When Cu2O (Pn-3m, no. 224) (under 4 GPa pressure) is calculated with rSCAN, the calculated direct band gap is 0.830 eV. In experiments on Cu2O (cuprite, Pn-3m) at ambient pressure, the band gap is 2.0 eV. We ran hybrid DFT (HSE06) on Sc3Bi2Se (Immm, no. 71) and found that its lowest Γ-point phonon frequency excluding acoustic modes (imaginary reported as negative) is 49.88 cm^-1. When Sr4GeSe5 (I4, no. 79) is calculated with hybrid DFT (HSE06), the calculated direct band gap is 3.280 eV. We ran SevenNet-0 (machine-learned potential) on Ca2Y2AgAuSe2Te4 (Amm2) and found that its formation energy from the elements is -1.26 eV atom⁻¹. We ran DFT (PBEsol) on Li2Ag2TiS4 (I-42m, no. 121) and found that its formation energy from the elements is -0.96 eV atom⁻¹. When elpasolite-type NaK2GaF6 (Fm-3m) is calculated with DFT (r2SCAN), the D_calc is 3.413 g/cm^3, the mean nearest-neighbour (NN) spacing is 2.128 angstrom, the lattice parameter a is 8.215 angstrom and the average distance between K and its 12 nearest neighbours is 2.909 angstrom. When it is measured, a = 8.246 Å (elpasolite, X-ray diffraction). When Ir2CoNi (C2/m, no. 12) (+0.75% strain applied along the [100] axis) is calculated with DFT (r2SCAN) (remark: without LO-TO splitting), the ω_max(Γ) is 256 cm^-1. When Cs2Te5 (C2/m, no. 12) (at the lattice parameters of Rb2Te5) is calculated with PET-OMAD-S (machine-learned potential) (remark: without LO-TO splitting), the ω_max(Γ) is 129 cm^-1. When In2GaAlAs3P (Cm) (+1% biaxial strain in the (001) plane) is calculated with r2SCAN+SOC, the volume is 25.1 Å³ per atom. When SrO2 (Immm) (at 2.5 GPa) is calculated with hybrid DFT (HSE06), the calculated direct band gap is 4.428 eV. When CdBe7S5Se3 (P3m1, no. 156) (+1.5% isotropic strain within the (0001) plane) is calculated with DFT (PBEsol) (remark: without LO-TO splitting), the ω_max(Γ) is 628 cm^-1. When CoCuGa2 (I-4m2) is calculated with MACE-MPA-0 (machine-learned potential), the lowest Γ-point phonon frequency excluding acoustic modes (imaginary reported as negative) is 107.2 cm^-1. We ran hybrid DFT (HSE06) on Sc2GeS (P6_3/mmc, no. 194) and found that its second-order elastic constant C33 is 183.4 GPa, its second-order elastic constant C44 is 56.51 GPa, its Poisson's ratio (Hill) is 0.264, its longitudinal sound velocity v_l (polycrystalline) is 5.979 km s⁻¹, its transverse acoustic velocity v_T in polycrystalline form is 3.385 km s⁻¹ and its θ_D from elastic constants is 414.6 K. We ran DFT (PBEsol) on MnRuNiAl (F-43m, no. 216) (remark: without LO-TO splitting) and found that its ω_max(Γ) is 330 cm^-1. When CeFeGe3 (I4mm) (+1% uniaxial strain along [001]) is calculated with CHGNet 0.3.0 (machine-learned potential), the lowest Γ-point phonon frequency excluding acoustic modes (imaginary reported as negative) is 38.53 cm^-1. We ran BEEF-vdW on Ba4Zn (I4/m, no. 87) and found that its volume is 50.5 Å³ per atom.